DFT-HSE06 gives Mg4In2AsPN8 (#6) a mean atomic volume of 12 Å³ per atom. vdW-DF3-opt2 gives ZrRuIr2 (P4/mmm) a mean atomic volume of 15 Å³ per atom.